OFR2 run on IrGaAl4 (I41/amd, No. 141), (0 1 0) face, film thickness 8.4 Å finished: density of states N(E) averaged over approximately E_F ± 0.2 eV = 0.401 states/eV per atom
HSE06 run on La5Cu4Zn (P4/mmm), (101) surface, 3.5 Å film finished: density of states N(E) averaged over approximately E_F ± 0.2 eV = 0.965 states/eV per atom